Computed values

[r2SCAN+U] chrysoberyl-type BeCr2O4, at a temperature of 600 K: median free path (heat carriers) = 49 nm, median speed (heat carriers) = 5.0 km/s, median lifetime (heat carriers) = 8.5 ps
[r2SCAN meta-GGA] CaSnS3 (R-3), at 600 K: lattice thermal conductivity = 1.9 W/(m K), isotopically pure lattice thermal conductivity = 2.0 W/(m K), lattice thermal conductivity in 100 nm grains = 1.5 W/(m K), lattice thermal diffusivity = 1.2 mm²/s, isochoric heat capacity = 1.69 MJ/(m³ K), heat capacity weighted anharmonic linewidth percent of frequency = 5.0
[r2SCAN+U] CrGeVO6 (P42nm), at 600 K: cubic forces at classical thermal displacements percent of harmonic = 19, four phonon percent of heat carrying phonons scattering = 11, tunnelling percent of conductivity = 23
[r2SCAN meta-GGA] Ta2Pt3S8 (Pbam, #55): mean on site force constant (Pt) = 268 N/m, mean on site force constant (Ta) = 316 N/m, mean on site force constant (S) = 184 N/m